DFT results

Co<sub>3</sub>Fe<sub>2</sub>Ge (0001) [P-3m1, trigonal], outermost layer Co, subsurface Fe and, on the other side, outermost layer Ge, subsurface Co / r²SCAN / mean surface energy: 2.17 J/m² / mean tensile surface stress averaged over directions: 2.5 N/m
BaSn2O2(OH)2 [P21/m], O vacancy, site 4f at 0.15 0.5 0.72 / HSE (remark: further charges may be stable) / transition level above valence band (+2/+1): 0.63 eV / transition level below conduction band (+2/+1): 2.03 eV / transition level above valence band (+1/0): 1.18 eV / transition level below conduction band (+1/0): 1.47 eV
cubic Y2O3 [Ia-3], Ge on Y's site next to a vacancy of Y / PBE0 (remark: the host may rearrange around Ge_Y–v_Y(+1)) / binding energy (positive if they attract) (Ge_Y(+1) + v_Y(0) → Ge_Y–v_Y(+1)): 1.18 eV
BaF<sub>4</sub>Ni (010) [Cmc2<sub>1</sub>, orthorhombic], outermost layer F, subsurface F and Ba / r²SCAN+U / outer atoms move out from slab middle (F): -0.09 Å
Cu<sub>3</sub>NbO<sub>16</sub>P<sub>4</sub> (100) [Pm, monoclinic], outermost layer O, subsurface 2 O, O and P / r²SCAN / work function: 6.50 eV
K<sub>2</sub>O<sub>5</sub>Si<sub>2</sub> [Cc, monoclinic], oxygen monovacancy (VO), Wyckoff position 4a (0.4, 0.08, 0.22) / DD-RSH-CAM (remark: further charges may be stable) / transition level above valence band (+2/0): 5.22 eV / transition level below conduction band (+2/0): 3.86 eV
Bi2Al4O9 [Pbam], neutral Bi vacancy, Bi-rich / r²SCAN / formation energy: 7.23 eV
La<sub>3</sub>Rh<sub>4</sub>Sn<sub>13</sub> (111) [Pm-3n, cubic], outermost layer 3 Sn, subsurface Sn / r²SCAN / work function: 4.22 eV